{"compound": "antipolar o-Hf0.25Zr0.75O2 (Pbca) with 12.5% Y cation substitution compensated by 3.12% vacancies on the O sublattice", "system": "0 GPa, Zr21Hf7Y4O62 quasirandom supercell, single configuration", "method": "r²SCAN+rVV10", "mean Bader charge on Y atoms [e]": 2.25, "mean Bader charge on Zr atoms [e]": 2.68, "mean Bader charge on Hf atoms [e]": 2.72, "mean Bader charge on O atoms [e]": -1.36}